Simulation summary

U2FeP2 (space group P63/mmc, No. 194) / DFT (PBE) / cell volume per atom 18.1 Å3/atom
marcasite-type nickel diantimonide / r2SCAN meta-GGA / computed band gap 0.00 eV
Nb2Co4InGa (space group R-3m, No. 166) / r2SCAN meta-GGA / total magnetic moment per atom 0.50 μB/atom
URu3B2 (space group P6/mmm, No. 191) / r2SCAN meta-GGA / largest site-resolved magnetic moment 1.72 μB / magnetization 0.20 T / absolute value of the spin polarization at EF 39 % / magnetic energy difference ΔE = E_other − EFM (lowest-energy other order) 13 meV per magnetic atom
Li4FeCr3O8 (space group P-4m2, No. 115) / PBE+U / E_form -2.22 eV/atom
BaSrHg2O4 (space group C2/m, No. 12) / r2SCAN meta-GGA / total magnetic moment per atom 0.00 μB/atom
CsAg2AuTe2 (space group P-1, No. 2) / r²SCAN+rVV10 / D_calc 7.14 g cm⁻³ / energy above the convex hull of competing phases 31 meV per atom / cohesion energy 3.09 eV/atom
ZrZnAl2 (space group I4/mmm) / r2SCAN meta-GGA / D_calc 5.14 g cm⁻³ / energy above the convex hull of competing phases 73 meV per atom / cohesion energy 4.03 eV/atom / DOS at EF 0.39 per eV per atom
Cs2CoF6 (caesium hexafluorocobaltate(IV)) (space group Fm-3m, No. 225) / r²SCAN+U / D_calc 4.13 g cm⁻³
LiCaC2N (space group P1, No. 1) / r2SCAN meta-GGA / total magnetic moment per atom 0.00 μB/atom
LiAlGeO4 (space group Imma) / r2SCAN meta-GGA / E_form -2.50 eV/atom
CaIn2 (space group P63/mmc, No. 194) / r2SCAN meta-GGA / total magnetic moment per atom 0.00 μB/atom